When Rb6OSI2 (space group Fm-3m, cubic) is calculated with r2SCAN+rVV10, the electron effective mass for density of states calculations is 0.35 m0, the effective DOS Nc (T = 300 K) is 5.1e+18 cm⁻³, the energy offset of the second conduction band from the first is 1.15 eV, the hole mass is 1.4 m0, the hole DOS effective mass is 4.9 m0 and the NV (300 K) is 2.7e+20 cm⁻³.
We ran r2SCAN meta-GGA on Rb2Li2PdO4 (space group C2/m, monoclinic) and found that its electron m* (∥ b) is 2.5 m0 and its c-axis electron effective mass is 2.7 m0.